DFT (PBEsol) run on TaAu5 in C2/m, (100) surface, 11.9 Å film finished: work function = 4.66 eV
r2SCAN+rVV10 run on (100)-oriented monoclinic Ni4Pt3Co2 surface in C2/m, #12, 10.4 Å thick finished: work function = 4.65 eV
HSE03 run on Zn3Au3Ca, (0001) film, ~10 Å thick, indexed on the ordered crystal's axes, outermost Ca replaced by Ba finished: work function = 2.36 eV
mBEEF run on (100)-oriented tetragonal Ni3W surface in I4/mmm, #139, 3.5 Å thick finished: work function = 5.05 eV